Calculated properties

r2SCAN gives Fe3Ni12Zn (space group #123) a net magnetization of 1.07 μB/atom.
r2SCAN predicts that AgCuGa2Se4 (space group #82) has a net magnetization of 0.00 μB/atom.
r2SCAN predicts that HfMn6Sn6 (space group P6/mmm) has a net magnetization of 0.00 μB/atom.
r²SCAN+rVV10 gives Ba2GeTe2Se2 (space group #11) a net magnetization of 0.00 μB/atom.
r2SCAN gives HgNb6Te8 (space group #147) a net magnetization of 0.00 μB/atom.
r2SCAN predicts that Fe5Ir3 (space group #123) has a net magnetization of 0.00 μB/atom.
r2SCAN predicts that WAlGe (space group #153) has a net magnetization of 0.00 μB/atom.
r²SCAN+rVV10 predicts that lime (CaO) has a net magnetization of 0.00 μB/atom.